## BaLaIn₆ (space group Pmm2, No. 25)
r2SCAN results
intensity reflection coefficient at 450 nm: 60 %
intensity reflection coefficient at 550 nm: 62 %
intensity reflection coefficient at 633 nm: 62 %
intensity reflection coefficient at 650 nm: 62 %

## Nb₆MnGa (space group Pm-3, No. 200)
r2SCAN results
intensity reflection coefficient at 450 nm: 59 %
intensity reflection coefficient at 550 nm: 62 %
intensity reflection coefficient at 633 nm: 66 %
intensity reflection coefficient at 650 nm: 66 %

## Sr₂PtIrN₂ (space group Pmmm, No. 47)
r2SCAN results
intensity reflection coefficient at 450 nm: 33 %
intensity reflection coefficient at 550 nm: 36 %
intensity reflection coefficient at 633 nm: 51 %
intensity reflection coefficient at 650 nm: 52 %

## MnB₄ (space group Immm, No. 71)
r2SCAN results
intensity reflection coefficient at 450 nm: 44 %
intensity reflection coefficient at 550 nm: 41 %
intensity reflection coefficient at 633 nm: 39 %
intensity reflection coefficient at 650 nm: 38 %

## PtAg₂ (space group P-3m1, No. 164)
r2SCAN results
intensity reflection coefficient at 450 nm: 58 %
intensity reflection coefficient at 550 nm: 58 %
intensity reflection coefficient at 633 nm: 65 %
intensity reflection coefficient at 650 nm: 67 %

## Mg₆IrIn₂ (space group P-62m, No. 189)
r2SCAN results
intensity reflection coefficient at 450 nm: 65 %
intensity reflection coefficient at 550 nm: 67 %
intensity reflection coefficient at 633 nm: 71 %
intensity reflection coefficient at 650 nm: 71 %

## Sr₃Rh₄As₄ (space group Pmmm, No. 47)
r2SCAN results
intensity reflection coefficient at 450 nm: 45 %
intensity reflection coefficient at 550 nm: 52 %
intensity reflection coefficient at 633 nm: 51 %
intensity reflection coefficient at 650 nm: 51 %

## TaVMo₁₄ (space group Cmmm, No. 65)
r2SCAN results
intensity reflection coefficient at 450 nm: 59 %
intensity reflection coefficient at 550 nm: 59 %
intensity reflection coefficient at 633 nm: 60 %
intensity reflection coefficient at 650 nm: 61 %

## Y₂ScB₆ (space group Pbam, No. 55)
r2SCAN results
intensity reflection coefficient at 450 nm: 43 %
intensity reflection coefficient at 550 nm: 43 %
intensity reflection coefficient at 633 nm: 41 %
intensity reflection coefficient at 650 nm: 42 %

## LaIr₂GaSn (space group P4/nmm, No. 129)
r2SCAN results
intensity reflection coefficient at 450 nm: 51 %
intensity reflection coefficient at 550 nm: 51 %
intensity reflection coefficient at 633 nm: 52 %
intensity reflection coefficient at 650 nm: 52 %

## Ta₃WCr₈ (space group P3m1, No. 156)
r2SCAN results
intensity reflection coefficient at 450 nm: 64 %
intensity reflection coefficient at 550 nm: 61 %
intensity reflection coefficient at 633 nm: 60 %
intensity reflection coefficient at 650 nm: 59 %

## Hf4ZrRh5 (space group P4/mmm)
r2SCAN results
intensity reflection coefficient at 450 nm: 32 %
intensity reflection coefficient at 550 nm: 38 %
intensity reflection coefficient at 633 nm: 55 %
intensity reflection coefficient at 650 nm: 56 %

## Ba3Pd4Ge4 (space group Immm)
r2SCAN results
intensity reflection coefficient at 450 nm: 31 %
intensity reflection coefficient at 550 nm: 52 %
intensity reflection coefficient at 633 nm: 57 %
intensity reflection coefficient at 650 nm: 57 %

## LaNiAs2 (space group P4/nmm)
r2SCAN results
intensity reflection coefficient at 450 nm: 43 %
intensity reflection coefficient at 550 nm: 48 %
intensity reflection coefficient at 633 nm: 51 %
intensity reflection coefficient at 650 nm: 52 %

## MnPd₇As₂ (space group I4/mmm, No. 139)
r2SCAN results
intensity reflection coefficient at 450 nm: 54 %
intensity reflection coefficient at 550 nm: 55 %
intensity reflection coefficient at 633 nm: 59 %
intensity reflection coefficient at 650 nm: 59 %

## La₂Pd₂₁Si₆ (space group Fm-3m, No. 225)
r2SCAN results
intensity reflection coefficient at 450 nm: 47 %
intensity reflection coefficient at 550 nm: 56 %
intensity reflection coefficient at 633 nm: 59 %
intensity reflection coefficient at 650 nm: 58 %

## Ta2WB2 (space group P4/mbm)
r2SCAN results
intensity reflection coefficient at 450 nm: 49 %
intensity reflection coefficient at 550 nm: 52 %
intensity reflection coefficient at 633 nm: 56 %
intensity reflection coefficient at 650 nm: 56 %

## Mg₃Pd₄Zn₄ (space group I4/mmm, No. 139)
r2SCAN results
intensity reflection coefficient at 450 nm: 51 %
intensity reflection coefficient at 550 nm: 66 %
intensity reflection coefficient at 633 nm: 80 %
intensity reflection coefficient at 650 nm: 82 %

## RhGe (space group P2₁/c, No. 14)
r2SCAN results
intensity reflection coefficient at 450 nm: 49 %
intensity reflection coefficient at 550 nm: 49 %
intensity reflection coefficient at 633 nm: 50 %
intensity reflection coefficient at 650 nm: 51 %

## Ca₄Ge₅Si₂ (space group P2/m, No. 10)
r2SCAN results
intensity reflection coefficient at 450 nm: 50 %
intensity reflection coefficient at 550 nm: 47 %
intensity reflection coefficient at 633 nm: 45 %
intensity reflection coefficient at 650 nm: 45 %

## SrPd (space group Pnma, No. 62)
r2SCAN results
intensity reflection coefficient at 450 nm: 42 %
intensity reflection coefficient at 550 nm: 44 %
intensity reflection coefficient at 633 nm: 47 %
intensity reflection coefficient at 650 nm: 49 %

## Y₂Au₆Al (space group P-3m1, No. 164)
r2SCAN results
intensity reflection coefficient at 450 nm: 62 %
intensity reflection coefficient at 550 nm: 78 %
intensity reflection coefficient at 633 nm: 76 %
intensity reflection coefficient at 650 nm: 77 %

## Rh₃ZnIn₂ (space group P4/mmm, No. 123)
r2SCAN results
intensity reflection coefficient at 450 nm: 50 %
intensity reflection coefficient at 550 nm: 53 %
intensity reflection coefficient at 633 nm: 54 %
intensity reflection coefficient at 650 nm: 54 %

## ZnPt₂RhO₆ (space group Cmmm, No. 65)
r2SCAN results
intensity reflection coefficient at 450 nm: 37 %
intensity reflection coefficient at 550 nm: 29 %
intensity reflection coefficient at 633 nm: 32 %
intensity reflection coefficient at 650 nm: 31 %

## RbTlSb (space group C2/m, No. 12)
r2SCAN+rVV10 results
intensity reflection coefficient at 450 nm: 44 %
intensity reflection coefficient at 550 nm: 40 %
intensity reflection coefficient at 633 nm: 40 %
intensity reflection coefficient at 650 nm: 39 %

## CuIrTe₄ (space group C2/m, No. 12)
r2SCAN+rVV10 results
intensity reflection coefficient at 450 nm: 54 %
intensity reflection coefficient at 550 nm: 56 %
intensity reflection coefficient at 633 nm: 59 %
intensity reflection coefficient at 650 nm: 59 %

## CoRuP (space group F-43m, No. 216)
r2SCAN results
intensity reflection coefficient at 450 nm: 43 %
intensity reflection coefficient at 550 nm: 56 %
intensity reflection coefficient at 633 nm: 55 %
intensity reflection coefficient at 650 nm: 57 %

## Li₃Pt₂Ge₂ (space group R-3m, No. 166)
r2SCAN results
intensity reflection coefficient at 450 nm: 47 %
intensity reflection coefficient at 550 nm: 59 %
intensity reflection coefficient at 633 nm: 60 %
intensity reflection coefficient at 650 nm: 61 %

## Y₂Pd₅Sn₂ (space group P4/mmm, No. 123)
r2SCAN results
intensity reflection coefficient at 450 nm: 49 %
intensity reflection coefficient at 550 nm: 52 %
intensity reflection coefficient at 633 nm: 63 %
intensity reflection coefficient at 650 nm: 65 %

## HfTiNi₂ (space group P2₁/m, No. 11)
r2SCAN results
intensity reflection coefficient at 450 nm: 51 %
intensity reflection coefficient at 550 nm: 53 %
intensity reflection coefficient at 633 nm: 55 %
intensity reflection coefficient at 650 nm: 56 %

## YCu₂Se₃ (space group C2/m, No. 12)
r2SCAN results
intensity reflection coefficient at 450 nm: 28 %
intensity reflection coefficient at 550 nm: 23 %
intensity reflection coefficient at 633 nm: 17 %
intensity reflection coefficient at 650 nm: 16 %

## LaCoNiAs₂ (space group P4/nmm, No. 129)
r2SCAN results
intensity reflection coefficient at 450 nm: 43 %
intensity reflection coefficient at 550 nm: 46 %
intensity reflection coefficient at 633 nm: 43 %
intensity reflection coefficient at 650 nm: 43 %